compound; symmetry; case; functional; remark; result
Ru(acac)2* + H* → Ru(acac)* + Hacac* on Ru(0001); -; Hacac: acetylacetone (enol), acac: acetylacetonate; r2SCAN+rVV10//rev-vdW-DF2; this method puts whole depositions too far uphill; reaction energy (each species adsorbed separately) 1.00 eV
tantalum nitride; P-6m2; Ag in solid solution, chemical potentials bounded by the elemental phases or spontaneous vacancy formation, competing compounds not considered; PBEsol on r2SCAN geometries; "not checked against measurements; a lower, disordered structure isn't counted; this route is in doubt"; "equilibrium activation energy of diffusion as an interstitial, from its most stable site (Ta-rich) 10.88 eV; equilibrium activation energy of diffusion as an interstitial, from its most stable site (N-rich) 13.55 eV"
the gas-phase insertion ZrCl4 + SiCl2 → Zr(SiCl3)Cl3; -; -; ωB97X-D3(BJ); -; "Zr-Cl distance (reacting bond in the first reactant) 2.31 Å; Zr-Cl Mayer bond order (reacting bond in the first reactant) 1.12; Hirshfeld charge on the Zr in the first reactant 0.63 e"
α-cristobalite SiO2(101) surface with 4.9 single silanols/nm²; -; "etch step (*O)2SiF2 + CH2F2(g) → (*O)SiF3 + *OCH2F (CH2F2 breaking the Si-O back bond; once the site has reacted with 1 HF), simulation cell of 1.63 nm²"; RPBE//r2SCAN+rVV10; r2SCAN+rVV10 missed its lab check on barriers; "activation barrier (from the adsorbed state) 2.57 eV; transition-state energy (relative to the separated reactants) 2.64 eV; reverse barrier 2.00 eV; overall barrier (largest rise from any state to a later one) 2.64 eV"
IGZO; P2/m; Hf_{In}–O_{i} complex, Ga and Zn ordered in rows, charge +1, on the In site with 6 O at 2.17 to 2.23 Å and the O site with 1 Ga at 1.94 Å and 3 In at 2.21 to 2.23 Å, atom: O with 1 O at 1.46 Å, 1 Ga at 1.98 Å and 1 Hf at 2.19 Å, part of the defect; HSE06 ΔSCF on r2SCAN geometries; such values missed their lab check; core-level O 1s binding-energy shift (relative to the mean over O's sites in the perfect crystal) 2.11 eV
beta-silicon nitride; P63/m; V_{N}–V_{Si} complex, at the N site with 3 Si neighbors (average distance 1.73 Å), spin moment 2 μB in the +1 charge state and 1 μB in the 0 charge state; DD-r2SCAN; such values missed their lab check; "vertical emission energy if radiative (electron capture at charge +1) 4.36 eV; vertical photoionization energy (electron release from charge 0) 6.23 eV; vertical emission energy if radiative (hole capture at charge 0) 0.73 eV; vertical photoionization energy (hole release from charge +1) 2.59 eV"
Ag at the Σ9 symmetric tilt grain boundary with [1-10] tilt axis and (114) habit plane in fcc Cu; -; A = 1.08 nm² per solute; r2SCAN meta-GGA; this method missed its lab check; segregation energy from a substitutional site in bulk Cu (negative if bound) (most stable site) -0.50 eV
AlN(10-10), with one F on each top Al and one H on each top N; -; 0.93 nm² cell; r2SCAN+rVV10; -; "highest occupied level of the slab's upper half (relative to vacuum) -8.54 eV; lowest unoccupied level of the slab's upper half (relative to vacuum) -3.28 eV"